Calculated properties

## molybdenum disilicide (MoSi2) [I4/mmm], V_Mo-V_Si divacancy
RPBE + transition-state theory with r²SCAN vibrations results
remark: the same calculation in r2SCAN missed its lab check on diffusion in compounds; a lower path may exist; uses lower magnetic states in which it wasn't relaxed
log10 of the defect diffusion coefficient along the c axis in cm²/s at 300 °C: -38.6